Computed values

Formula  Space group  System  Functional  Remark  Result
RbKCdO2  I4mm  -  MACE-MPA-0+D3(BJ) (machine-learned potential)  -  bulk modulus K 29 GPa
AlIn₃N₅Y  R3m  -  SevenNet-0 (machine-learned potential)  without LO-TO splitting  top zone-centre optical mode 679 cm^-1
BCoMgNi₂  P4/mmm  -  PET-OMat-S (machine-learned potential)  -  enthalpy of formation -0.22 eV/atom
Cu₃LaO₄  Pm3̄n  -  HSE  -  near-Fermi-level density of states (DOS, window half-width ≈ 0.4 eV) 0.308 states/eV per atom
Cu₃S₄Zr  P4̄3m  -1% biaxial strain in the (001) plane  rev-vdW-DF2  -  near-Fermi-level density of states (DOS, window half-width ≈ 0.2 eV) 1.015 states/eV per atom
AgCuNiSn  Pmmm  -  HSE  doubtful: it includes the strain energy of another functional's geometry  enthalpy of formation -0.01 eV/atom
InSSbTe₂  Cm  -  vdW-DF3-opt2  -  near-Fermi-level density of states (DOS, window half-width ≈ 0.2 eV) 0.474 states/eV per atom
Bi₄CdGeIn₂  I4̄2m  -  MACE-MPA-0 (machine-learned potential)  -  G_Hill 7.90 GPa; VRH Young's modulus 21.87 GPa; single-crystal elastic constant C11 39.91 GPa; single-crystal elastic constant C12 29.74 GPa; single-crystal elastic constant C13 27.51 GPa; single-crystal elastic constant C33 35.69 GPa